With r²SCAN shifted to the HSE06 gap, we obtain for weberite-type TaHo3O7 a refractive index at long wavelengths of 1.99, an electronic permittivity of 3.95, a refractive index at 589 nm of 2.02, a birefringence at long wavelengths of 0.055, a birefringence at 589 nm of 0.061 and a Abbe number of 42.